When AlIn4P5 in #160 is calculated with GGA-PBEsol, the atomic volume is 24.3 A^3/atom.

When GeSi3 in #10 (biaxial ε_∥ = -1.6%, (100) plane) is calculated with GFN1-xTB (tight binding), the lowest optical-branch frequency at the BZ center (negative for an imaginary mode) is 68.75 1/cm.

When bismuth phosphate in #63 is calculated with r²SCAN, the conduction-band effective mass is 0.57 m0.

We ran RPBE on a sheet of Hf2Zr3S10 and found that its ionization potential is 6.38 eV.

When TaTiCSi in #160 is calculated with LAK, the mean density of states in a window of roughly ±0.2 eV centred on E_F is 0.537 states/eV per atom and the mean Fermi speed is 4.828 10⁵ m/s.

When perovskite cadmium titanate in #62 is calculated with SevenNet-0 (machine-learned potential), the energy relative to the R-3 phase is 41.73 meV/atom.

When CuNaI2 in #123 is calculated with DFT-LDA (remark: without LO-TO splitting), the highest optical phonon frequency at Γ is 210 1/cm.

We ran MACE-MPA-0 (machine-learned potential) on zinc-blende gallium nitride in #216 ((001) plane strained biaxially by +1.5%, remaining dimensions unchanged) and found that its strain energy E_s is 5.520 meV/atom and its average in-plane stress (tensile positive) is 4.943 GPa.

We ran r²SCAN on Zr2LaNaO6 in #51 (Pmma atomic arrangement with 67% mixed pairs) and found that its ρ_calc is 5.392 g cm⁻³, its mean nearest-neighbour (NN) spacing is 2.158 Å, its lattice parameter a is 8.088 Å, its lattice parameter b is 5.807 Å and its c-axis length is 5.775 Å.

When YW6P4Cl4 in P-1 (-2.4% uniaxial strain along [010], other dimensions held) is calculated with PET-MAD-S 1.6 (machine-learned potential), the strain energy E_s is 6.541 meV/atom and the σ_uniaxial (tensile > 0) is -4.772 GPa.

When SnBaNa2O4 in #187 is calculated with GGA-PBE, the atomic volume is 18.1 A^3/atom.

We ran DFT-LDA on CuSn2O3 in #35 and found that its atomic volume is 15.9 A^3/atom.

When Ru2LaP2 in #139 ((110) plane strained biaxially by +2.4%, remaining dimensions unchanged) is calculated with r²SCAN, the mean nearest-neighbour (NN) spacing is 2.527 Å, the shortest center-to-vertex distance in the Ru coordination polyhedron is 2.334 Å and the d_max from Ru to its first coordination shell is 2.334 Å.

When FeCdSr2O4 in #139 (biaxial ε_∥ = -0.8%, (100) plane) is calculated with BLYP, the magnetization M is 0.36 Bohr magnetons per atom.

When GaCuCaP2 in #119 is calculated with PET-OMat-S (machine-learned potential), the Hill-averaged shear modulus G_H is 16.66 GPa, the polycrystalline Young's modulus (Hill) is 45.92 GPa, the elastic stiffness coefficient c11 is 150.6 GPa, the elastic stiffness coefficient c12 is 25.32 GPa, the elastic stiffness coefficient c13 is 27.52 GPa and the elastic stiffness coefficient c33 is 108.9 GPa.

We ran rev-vdW-DF2 on MgSnO2 in Pm and found that its E_form is -1.96 eV per atom.

When CrBiSr2O5 in #46 is calculated with PBE+U, the highest spin moment of any atom is 2.990 μB.

We ran AM05 on Ni4SeTe3 in #164 (P-3m1 atomic arrangement with 50% mixed pairs) and found that its theoretical bandgap is 0.00 eV.

When Rb3Ge3Br2ClI6 in Cm (+1.5% biaxial strain in the (001) plane, other dimensions held) is calculated with GGA-PBEsol, the directionally averaged hole effective mass (harmonic mean) is 0.084 m0, the strain energy E_s is 1.602 meV/atom and the average in-plane stress (tensile positive) is 0.520 GPa.

We ran PET-OMAD-S (machine-learned potential) on Hf2TiNbN4 in R3m (+1% biaxial strain in the (0001) plane) and found that its strain energy E_s is 2.226 meV/atom and its average in-plane stress (tensile positive) is 3.286 GPa.

We ran GGA-PBE on Nb3Ta3Si4 in #38 (biaxial ε_∥ = +1.6%, (001) plane) and found that its mean density of states in a window of roughly ±0.2 eV centred on E_F is 0.636 states/eV per atom, its strain energy E_s is 8.721 meV/atom and its average in-plane stress (tensile positive) is 5.538 GPa.

When NaKCl2 in #164 (biaxial ε_∥ = +1.5%, (0001) plane) is calculated with rev-vdW-DF2, the theoretical bandgap is 4.83 eV.

When Ta3TiO8 in Immm (at 20 GPa) is calculated with GGA-PBEsol, the atomic volume is 10.7 A^3/atom.

When InGa2AsSb2 in #119 is calculated with PET-MAD-S 1.6 (machine-learned potential), the E_form is 0.08 eV per atom.

When SnCd3HgPd3 in #6 (biaxial ε_∥ = +2%, (100) plane) is calculated with GGA-PBE, the lattice parameter a is 5.704 Å, the lattice parameter b is 4.584 Å, the c-axis length is 6.193 Å, the ρ_calc is 10.33 g cm⁻³, the mean nearest-neighbour (NN) spacing is 2.810 Å and the shortest center-to-vertex distance in the Pd coordination polyhedron is 2.810 Å.

We ran HSE06@PBE on NbNa3O8 in #121 and found that its theoretical E_g^dir is 5.081 eV.

When Au2O3 in Fdd2 is calculated with PBE+D4, the theoretical bandgap is 0.95 eV.

When NaCl-type erbium monosulfide (+2.4% [001] uniaxial strain, lateral dimensions fixed) is calculated with GGA-PBE (remark: not the ground state), the magnetization M is 1.11 Bohr magnetons per atom.

We ran WC on In2GaAlO6 in R3 (+0.8% biaxial strain in the (0001) plane) and found that its conduction-band effective mass is 0.19 m0.

When Bi2Na3 in #15 is calculated with GGA-PBE, the atomic volume is 31.4 A^3/atom.

We ran GGA-PBEsol on Mn4LiNaS8 in #216 (biaxial ε_∥ = -1%, (110) plane) and found that its magnetization M is 0.71 Bohr magnetons per atom.

When BaSnZr2O6 in I-42m is calculated with r²SCAN (remark: doubtful), the directionally averaged hole effective mass (harmonic mean) is 1.177 m0.